First-principles data

* rhombohedral ScLa3O6 [R3]: DFT-PBEsol effective mass of electrons 0.79 m_0
* monoclinic Ge4S2SeTe [Pm], -1% equibiaxial strain in (001): rev-vdW-DF2 (remark: doubtful) effective mass of electrons 0.27 m_0
* orthorhombic Na5RbS6 [Amm2], +1.5% equibiaxial strain in (010): DFT-PBEsol effective mass of electrons 0.36 m_0
* rhombohedral Sn2Zn4SiGeO12 [R3]: DFT-PBE effective mass of electrons 0.21 m_0
* monoclinic VCd2AsO7 [C2/m], ordered C2/m structure with 100% unlike-atom pairs: DFT (LDA) effective mass of electrons 1.86 m_0
* trigonal Zn4Cd3MgO8 [P3m1]: revPBE+D3(BJ) effective mass of electrons 0.13 m_0
* rhombohedral AlGaO3 [R3c], -0.8% equibiaxial strain in (0001): DFT-PBE effective mass of electrons 0.33 m_0
* trigonal Sn2K2AsSb [P3m1], -2% axial strain in the [1-100] direction: DFT (LDA) (remark: doubtful: the gap is so narrow that the bands may be inverted) effective mass of electrons 0.37 m_0
* GaAl3PAs3 [R3m], -1% biaxial strain in the (0001) plane: DFT-PBE effective mass of electrons 0.34 m_0
* tetragonal Mg2RbAsSe [I-4m2]: BLYP effective mass of electrons 0.14 m_0
* alpha-tungsten trioxide [P4/nmm]: PBE+SOC (remark: doubtful) effective mass of electrons 0.25 m_0 [experiment: WO3 (P21/c): electron mass = 0.9 m_e (298 K, approximate value)]
* 4H-SiC [P63mc], -0.8% biaxial strain in the (0001) plane: DFT-PBE effective mass of electrons 0.35 m_0 [experiment: unstrained SiC (4H, P63mc): electron mass = 0.36 m_e (300 K)]
* trigonal AlSc2In3N6 [P31m]: DFT (LDA) effective mass of electrons 0.22 m_0
* Bi6SSe4Te4, 2D sheet: DFT (LDA) effective mass of electrons 0.09 m_0
* monoclinic HfZnO3 [Cm]: DFT-PBE effective mass of electrons 0.37 m_0
* orthorhombic Hf3GeO8 [Pmm2], at 6 GPa: DFT-PBEsol effective mass of electrons 0.45 m_0
* orthorhombic TiPbO4 [Cmmm], +2.4% equibiaxial strain in (001): GLLB-SC effective mass of electrons 0.34 m_0
* Li3NbS4 [P-43m], +1.5% biaxial strain in the (001) plane: DFT-PBEsol (remark: doubtful) effective mass of electrons 1.87 m_0
* monoclinic Se3Cl2 [P21/c], -1.2% axial strain in the [100] direction: r2SCAN+D3(BJ) effective mass of electrons 0.86 m_0
* monoclinic MnCdSeTe [Cm]: DFT-PBEsol (remark: doubtful: the gap is so narrow that the bands may be inverted) effective mass of electrons 0.87 m_0
* rock-salt silver chloride, +0.8% equibiaxial strain in (111): WC+SOC effective mass of electrons 0.25 m_0 [experiment: unstrained AgCl (Fm-3m): electron mass = 0.431 m_e (polaron mass, cyclotron resonance)]
* Li4AgF5 [C2/m], +1.5% biaxial strain in the (001) plane: DFT-PBEsol effective mass of electrons 1.02 m_0
* cubic hafnium oxysulfide [P213]: revPBE effective mass of electrons 0.92 m_0
* Mg2CdZn3O6 [Cm], -0.75% uniaxial strain along [001]: DFT-PBEsol effective mass of electrons 0.20 m_0
* monoclinic Zn4S3Te [Cm]: PBE+D3(BJ) effective mass of electrons 0.15 m_0
* rhombohedral Al4C3 [R-3m], +1.6% biaxial strain in the (0001) plane: PBE+D3 (remark: doubtful) effective mass of electrons 0.34 m_0
* trigonal SnZrHfO6 [P3m1]: DFT-PBE effective mass of electrons 0.68 m_0
* rhombohedral HgRb4P2 [R-3m], at the lattice parameters of K4HgP2: DFT-r2SCAN effective mass of electrons 0.32 m_0
* cubic Al2YLaO6 [Fm-3m]: rSCAN effective mass of electrons 0.51 m_0
* monoclinic tantalum pentoxide [C2/m]: PBE+U effective mass of electrons 0.43 m_0
* rhombohedral Ta2AgLiO6 [R32], -1.5% equibiaxial strain in (0001): DFT-PBEsol effective mass of electrons 0.63 m_0
* cubic PbZrSr2O6 [Fm-3m]: DFT-PBE effective mass of electrons 0.38 m_0